First-principles data

Cr23C6-type Co23B6, silicon incorporated on the cobalt sublattice (SiCo) (next to 3 B), 1-in-23 replacement
functional: r2SCAN
lattice constant a: 10.38 Å
average nearest-neighbor distance at the 3-coordinate dopant site: 2.145 Å
ΔV/V (per-atom volumes): 0.318 %

Fe8 Sn1 Ta3 (R3m, No. 160)
functional: PBEsol
lattice constant a: 4.773 Å
lattice constant c: 23.37 Å
calculated density: 11.98 g cm⁻³
mean nearest-neighbor separation: 2.504 Å
mean interatomic distance between iron and its 6 nearest neighbouring atoms: 2.386 Å

Bi1 Lu1 O2 (R-3m, No. 166)
functional: r2SCAN
lattice constant a: 3.434 Å
lattice constant c: 20.71 Å
calculated density: 9.794 g cm⁻³
mean nearest-neighbor separation: 2.285 Å
shortest interatomic distance d_min: 2.250 Å

As1 Sb1 Sc2 (R-3m, No. 166)
functional: r2SCAN
lattice constant a: 3.997 Å
lattice constant c: 19.91 Å
calculated density: 5.184 g cm⁻³
mean nearest-neighbor separation: 2.804 Å
shortest interatomic distance d_min: 2.764 Å